reaction CH3C(O)OOH + Si(SiH3)3(SiH2OH) → CH3COOH + Si(SiH3)3(OSiH2OH) in aqueous solution, 1 molar in pure water, molecules treated as undissociated, explicit solvent omitted by LC-ωPBE-D3(BJ)/SMD//B3LYP-D4 (remark: checked against only a few measurements) -> Δ_rG(25 °C) -491.3 kJ mol⁻¹
wurtzite AlN co-doped with Mg (8.33% of cation sites) and Hf (8.33% of cation sites), (0001) layer biaxially strained by +3%, one quasi-random Al40Mg4Hf4N48 structure, one polar domain by r²SCAN+rVV10 (remark: this method missed its lab check) -> d33,f along the film normal 12.97 pm/V
Cu(acac)2 adsorbed on bare Cu(111), molecular adsorbate, areal density 0.67 nm⁻² by r²SCAN+rVV10 -> slab deformation energy 0.24 eV, deformation energy of the adsorbate 1.37 eV, interaction energy of the strained adsorbate and surface in the distortion/interaction analysis -3.54 eV, non-local dispersion part of the adsorption energy -1.21 eV
clean Pt(111), one impact of a neutral 4 eV Xe atom, impact at 45° to the surface normal on a slab at 0 K, incoming line at perpendicular distances of 0.94 and 1.90 Å from two uppermost Pt atoms by r²SCAN molecular dynamics (remark: the total energy wasn't well conserved; the error in the total energy is over a tenth of the energy lost; one trajectory, not a mean) -> kinetic energy of the atoms remaining in or on the target in the last MD frame (497 fs) 0.44 eV, final ΔE_pot (t = 497 fs) 0.55 eV, total energy absorbed by the damping that represents the bulk at the final time of 497 fs 0.39 eV
Si, In-Fe pair (In_Si–Fe_i), charge +1, spin 2, about Cs symmetry, nucleus: Si with 4 Si at 2.34 to 2.35 Å, 4.83 Å from the atom with the most spin by DFT-HSE06 (remark: the isotropic part lacks core polarization) -> A_iso(²⁹Si) -3.22 MHz, ²⁹Si anisotropic HFCC A_aniso (A∥ = A_iso + 2A_aniso) -0.95 MHz
In vacancy with added H near the amorphous HfO2/amorphous In2O3 interface, a-In2O3 side of interface 1, d = 3.0 Å by DFT-HSE06 (remark: one site in one model; a metastable level; the glass itself may hold the carrier; includes a wider rearrangement of the stack; this method missed its lab check) -> E_t − E_v (+1/0), a-In2O3 0.55 eV, E_t − E_v (0/-1), a-In2O3 0.93 eV
wurtzite AlN with Y on 8.33% of the cation sites, (0001) film at -1% biaxial strain, one quasi-random Al44Y4N48 cell, single domain by DFT (LDA) (remark: not checked against measurements) -> e33 1.66 C m⁻², e31 -0.77 C m⁻², e15 -0.46 C m⁻², e31,f -1.39 C m⁻²
α-cristobalite SiO2(101) with a single-silanol density of 4.9 nm⁻², band of the Si-O stretch of OH bonded to Si (mixed with the motion of the slab's own bonds; one mode per cell) at the reacting site after the step O-H* + InMe3 → O-InMe2* + CH4, 1.6 nm² surface cell by DFT-PBEsol (remark: such values missed their lab check in r2SCAN+rVV10; the product may have lower forms) -> harmonic frequency ω 906 cm⁻¹
In-Ga-Zn oxide (amorphous, 1:3:2 metal atomic ratio), In atom (with a share of the trapped electrons; neighbours O at 2.07, 2.20, 2.28 and 2.44 Å; nearest metal Ga at 2.57 Å; 2.84 Å from the defect) at interstitial H (charge -1; as a hydroxyl; nearest metals Ga at 2.4 Å, Ga at 2.5 Å, Zn at 2.6 Å, Zn at 2.7 Å and In at 2.8 Å) by DFT-r2SCAN (remark: such values missed their lab check, which had only other elements; a learned potential made the glass; metals trap two of the electrons, and in HSE06 such forms are almost never as stable as charge +1) -> C_Q(¹¹⁵In) -508 MHz, EFG asymmetry parameter η 0.12
reaction Ta(Cp)* → Ta* + (Cp)* on Al-terminated Al3Ta(110) by harmonic transition-state theory on optB88-vdW//rev-vdW-DF2 (remark: the same calculation in rev-vdW-DF2 missed its lab check on barriers) -> log10 of the rate constant of the forward reaction in s⁻¹ at 200 °C -13.3, log10 of the rate constant of the forward reaction in s⁻¹ at 300 °C -8.7, log10 of the rate constant of the forward reaction in s⁻¹ at 400 °C -5.4, log10 of the backward rate constant in site⁻¹ s⁻¹ at 300 °C and unit coverages 8.4
amorphous In-Zn mixed oxide with a molar In-to-Zn ratio of 1:3, O atom (bonded to 1 In and 3 Zn; 2.77 Å from the defect) at interstitial H (charge +1; as a hydroxyl; nearest metals Zn at 2.5 Å, Zn at 2.5 Å, Zn at 2.6 Å, Zn at 2.6 Å and Zn at 2.6 Å) by DFT-r2SCAN (remark: such values missed their lab check; a learned potential made the glass; includes a lasting rearrangement of the glass; the sign means little, as η is near 1) -> ¹⁷O quadrupole coupling C_Q (eQV_zz/h) -1.83 MHz, EFG asymmetry parameter η 0.90
atomic H adsorbed on Al/Co-terminated CoAl(110) by RPBE//rev-vdW-DF2 (remark: the same calculation in rev-vdW-DF2 missed its lab check) -> formation energy relative to H2(g) -0.60 eV
clean TiN(100), inhibitor layer of 1-octanethiol (bound by OctSH → C8H17S* + ½ H2), surface cell area 1.78 nm² by r²SCAN+rVV10 (remark: this method missed its lab check on layers' densities and losses; the layer may not be full) -> saturation uptake per unit area, until sites run out or further molecules gain over 1.0 eV less than the first 5.6 molecules per nm²
Si DB backed by three Si atoms near the Si(001)/Al2O3 interface, 0.9 Å into the Si from interface 1, the upper (001) face of Si against Al2O3, total charge 0, reaction: Si• + H2O → Si-OH + H by r²SCAN+rVV10 (remark: one path at one site in one model; the bonds that change differ from those named; the released atom ends up bonded, not free; not checked against measurements) -> energy of the transition state with respect to the neutral dangling bond plus free H2O -0.08 eV, final-state energy relative to the isolated neutral dangling bond and gas-phase H2O -2.04 eV
ZnO(0001) (wurtzite, hydroxylated, 5.6 bridging OH/nm²), surface O atom (bonded to 2 H and Zn; donating an H bond to O, donating an H bond to S; 0.6 Å above the adsorbate-free surface's top heavy atom) beside reacted H2S (split into SH (on Zn) and H (on O)), adsorbed at a surface density of 0.92 × 10¹⁴ per cm² by r²SCAN ΔSCF on r²SCAN+rVV10 geometries (remark: its lab check passed, but had no case like this; the slab has an unscreened polarization field; other products may be lower) -> final-state relaxation term in BE(O 1s) − BE(substrate O 1s) 1.65 eV
gaseous Sn(NMe2)4⁻, doublet, anion of: tetrakis(dimethylamido)tin (TDMASn) by ωB97X-D3(BJ) -> zero-point energy E_ZP 8.815 eV
amorphous HfO2 film surface with an areal OH density of 6.7/nm², reaction PCl3 → PCl2* + Cl*, surface cell area 1.19 nm², p = 10 Pa by transition-state theory on rev-vdW-DF2//r²SCAN+rVV10 (remark: this method missed its lab check on sticking probabilities; an unconfirmed saddle; one patch of a glass that a learned potential made; other bonds change too; with estimated vibrations) -> Arrhenius E_a of the reaction from the adsorbed state at 250 °C 0.32 eV, log10 k_fwd (k_fwd in s⁻¹, adsorbed reactant) at 250 °C 7.8, log10 of the reverse rate constant in s⁻¹ at 250 °C -1.6, log10(r_fwd / s⁻¹) per site at 250 °C, reverse reaction neglected 1.3
clean InP(110) surface, reaction Zn(CH3)2(g) → ZnCH3* + CH3* (dissociative adsorption; ZnCH3 goes to the P atom and CH3 to the In atom) at two bonded surface atoms (bare In and bare P), 1.47 nm² supercell by r²SCAN+rVV10 -> d_Zn-P (new bond, final state) 2.23 Å, d_C-In (new bond, final state) 2.17 Å
one Mo atom on free-standing monolayer 1H-MoS2 with a vacancy of one Mo and all its six S neighbours by r²SCAN+rVV10 (remark: this method missed its lab check; the empty opening is metastable) -> binding strength at the deepest site, measured from the isolated atom (positive if bound) 6.50 eV, ΔE_TS for atom permeation, referenced to the gas-phase atom -5.95 eV, energy change on moving one Mo atom from the bulk to its most stable site -0.51 eV, transition-state energy for passing through the sheet, relative to bulk Mo 0.04 eV, energy at the most stable site relative to an adatom on the pristine sheet -5.32 eV, transition-state energy for passing through the sheet, relative to an adatom on the pristine sheet -4.77 eV
free-standing (-101) slab of monoclinic (P21/c) Hf0.5Zr0.5O2 with 8 cation layers, alternating Hf/Zr planes, 3 extra O in peroxide form per face per 35 Å² cell by r²SCAN+rVV10 (remark: not checked against measurements) -> avg. bond length (cation layer no. 1 from the surface, top/bottom avg.) 2.147 Å, avg. bond length (cation layer no. 2 from the surface, top/bottom avg.) 2.143 Å, avg. bond length (cation layer no. 3 from the surface, top/bottom avg.) 2.132 Å, avg. bond length (cation layer no. 4 from the surface, top/bottom avg.) 2.134 Å
an isolated pair of neutral Sr and Os atoms, lowest electronic state found, relative to the separate atoms by scalar-relativistic ωB97M-V (remark: not checked against measurements) -> interaction energy at a separation of 0.35 Å 9774.9 eV, interaction energy at a separation of 0.4 Å 6722.9 eV, interaction energy at a separation of 0.45 Å 4730.1 eV, interaction energy at a separation of 0.5 Å 3351.7 eV, interaction energy at a separation of 0.6 Å 1770.4 eV, interaction energy at a separation of 0.7 Å 1014.6 eV
CH3CH(C)NCHCNCCH2 adsorbed on Ni(111) by rev-vdW-DF2 -> nearest surface Ni distance from adsorbate C 1.83 Å, nearest surface Ni distance from adsorbate N 1.92 Å, longest C-C bond length in the adsorbate 1.53 Å, r_max(C–N), adsorbate-internal bonds 1.49 Å
surface reaction SiCl2I* → SiClI* + Cl* on the Si-terminated IrSi(011) surface (axes b < a < c) by harmonic transition-state theory on rev-vdW-DF2 (remark: this method missed its lab check on barriers) -> log10 of the rate constant of the forward reaction in s⁻¹ at 200 °C 12.1, log10 of the rate constant of the forward reaction in s⁻¹ at 300 °C 12.2, log10 of the rate constant of the forward reaction in s⁻¹ at 400 °C 12.3, log10 of the backward rate constant in site⁻¹ s⁻¹ at 300 °C and unit coverages 5.6
short-circuited Rh(111)/HfO2(001)/Rh(111) capacitor with a polar Pca2_1 film, t_FE = 8 cation layers, Rh (fcc) strained to the FE, abrupt interfaces, single domain, P referenced to Fm-3m fluorite by PBEsol on r²SCAN+rVV10 geometries (remark: not checked against measurements; the electrode is strained by up to 5.8%) -> E_z in the film (+z along the out-of-plane polarization) 2.1 MV/cm